First-principles data

hexagonal NbMo₃S₈ [P6̄m2, hexagonal], +3% (0001) biaxial strain, out-of-plane dimension fixed by PBE+D3(BJ) -> ΔE vs. the undeformed cell 24.29 meV/atom, average of the two in-plane principal stresses (tension taken as positive) 7.301 GPa
orthorhombic Zr₃N₂O₃ [Cmc2₁, orthorhombic], biaxial ε_∥ = -2%, (100) plane by MACE-MPA-0 (machine-learned potential) -> ΔE vs. the undeformed cell 8.811 meV/atom, average of the two in-plane principal stresses (tension taken as positive) -4.925 GPa
wurtzite MgO [P63mc], +2.4% uniaxial strain along [0001] by DFT (PBEsol) -> ΔE vs. the undeformed cell 1.216 meV/atom, uniaxial stress (+ tensile, − compressive) 1.638 GPa
wurtzite BN, biaxial ε_∥ = -0.75%, (0001) plane by DFT (PBE) -> ΔE vs. the undeformed cell 2.616 meV/atom, average of the two in-plane principal stresses (tension taken as positive) -8.100 GPa
cubic ordered HgSe₀.₇₅S₀.₂₅ [P4̄3m, cubic], biaxial ε_∥ = -2.4%, (001) plane by PBE+D3(BJ) -> ΔE vs. the undeformed cell 3.448 meV/atom, average of the two in-plane principal stresses (tension taken as positive) -0.825 GPa
monoclinic TaNbO₅ [P2₁/m, monoclinic], biaxial ε_∥ = +1.5%, (001) plane by DFT (PBE) -> ΔE vs. the undeformed cell 8.043 meV/atom, average of the two in-plane principal stresses (tension taken as positive) 6.394 GPa
tetragonal Ba₂TiVO₆ [P4/mmm, tetragonal], +3% uniaxial strain parallel to [001] by SevenNet-0 (machine-learned potential) -> ΔE vs. the undeformed cell 2.044 meV/atom, uniaxial stress (+ tensile, − compressive) 1.096 GPa
Sr2RuNbO6 [I4/m], -1.5% biaxial strain in the (001) plane by MACE-MPA-0 (machine-learned potential) -> ΔE vs. the undeformed cell 3.965 meV/atom, average of the two in-plane principal stresses (tension taken as positive) -3.366 GPa
orthorhombic CdZnSn₄O₁₀ [Amm2, orthorhombic], +2% (010) biaxial strain, out-of-plane dimension fixed by MACE-MPA-0 (machine-learned potential) -> ΔE vs. the undeformed cell 9.975 meV/atom, average of the two in-plane principal stresses (tension taken as positive) 5.439 GPa
AuAgTe4 [P2/c], -3% biaxial strain in the (100) plane by PBE+D3(BJ) (remark: doubtful) -> ΔE vs. the undeformed cell 11.55 meV/atom
monoclinic ZnP₂O₆ [C2/c, monoclinic], +6.75% [001]/[010] shear strain by SevenNet-0+D3(BJ) (machine-learned potential) -> ΔE vs. the undeformed cell 7.693 meV/atom, stress in shear 3.162 GPa
ω-Ti, +1.6% (112̄0) biaxial strain, out-of-plane dimension fixed by EAM (force field) -> ΔE vs. the undeformed cell 6.361 meV/atom, average of the two in-plane principal stresses (tension taken as positive) 3.480 GPa
MgZnO2 [Cmmm], -1.6% biaxial strain in the (001) plane by rigid-ion Morse (force field) -> ΔE vs. the undeformed cell 1.700 meV/atom, average of the two in-plane principal stresses (tension taken as positive) -1.287 GPa
trigonal BaCd₂P₂ [P3̄m1, trigonal], -2.4% (0001) biaxial strain, out-of-plane dimension fixed by CHGNet 0.3.0 (machine-learned potential) -> ΔE vs. the undeformed cell 8.920 meV/atom, average of the two in-plane principal stresses (tension taken as positive) -2.590 GPa
trigonal ordered ZnS₀.₅Se₀.₅ [P3m1, trigonal], -0.75% uniaxial strain parallel to [112̄0] by DFT (PBE) -> ΔE vs. the undeformed cell 0.346 meV/atom, uniaxial stress (+ tensile, − compressive) -0.605 GPa
trigonal TaV₂MoCN₃ [P3m1, trigonal], biaxial ε_∥ = +1.2%, (0001) plane by DFT (PBEsol) (remark: doubtful: it includes the strain energy of another functional's geometry) -> ΔE vs. the undeformed cell 13.81 meV/atom
gamma-Si3N4 [Fd-3m], +2.4% biaxial strain in the (001) plane, other dimensions held by DFT (PBEsol) -> ΔE vs. the undeformed cell 20.06 meV/atom, average of the two in-plane principal stresses (tension taken as positive) 15.54 GPa
cubic ZnSc₂O₄ [Fd3̄m, cubic], biaxial ε_∥ = -1%, (001) plane by rigid-ion Morse (force field) -> ΔE vs. the undeformed cell 1.923 meV/atom, average of the two in-plane principal stresses (tension taken as positive) -2.627 GPa
Ta3W2Ru5 [P2/m], -2% biaxial strain in the (001) plane by MACE-MPA-0 (machine-learned potential) -> ΔE vs. the undeformed cell 18.45 meV/atom, average of the two in-plane principal stresses (tension taken as positive) -9.537 GPa
rhombohedral Li₈PbO₆ [R3̄, rhombohedral], -3% (112̄0) biaxial strain, out-of-plane dimension fixed by MACE-MPA-0 (machine-learned potential) -> ΔE vs. the undeformed cell 11.83 meV/atom, average of the two in-plane principal stresses (tension taken as positive) -7.112 GPa
InAlPSb [R3m], +2% biaxial strain in the (0001) plane by r2SCAN+D3(BJ) -> ΔE vs. the undeformed cell 8.724 meV/atom, average of the two in-plane principal stresses (tension taken as positive) 2.543 GPa
rhombohedral ordered Hf₀.₄Ti₀.₆N [R3̄m, rhombohedral], biaxial ε_∥ = +2%, (0001) plane by PET-OMat-S (machine-learned potential) -> ΔE vs. the undeformed cell 11.93 meV/atom, average of the two in-plane principal stresses (tension taken as positive) 8.918 GPa
As₂Se₃, two-dimensional (2D) nanosheet, biaxial strain ε_∥ = +0.8% by DFT (PBEsol) -> ΔE vs. the undeformed cell 0.639 meV/atom, average in-plane stress σ_2D (+ tensile, − compressive) 0.289 N/m
W2Se3Te, sheet, -3% uniaxial strain in its plane, at right angles to a shortest lattice vector by Stillinger-Weber (force field) -> ΔE vs. the undeformed cell 10.56 meV/atom, uniaxial membrane stress (negative in compression) -3.502 N/m